{"compound": "Ga4 In2 S3 Se2 Te1", "space_group": "Cm, No. 8", "method": "DFT-LDA", "remark": "doubtful: it includes the strain energy of another functional's geometry", "energy of mixing from InGa2Te2Se and InGa2S2Se in the Cm structure [meV/atom]": 9.574}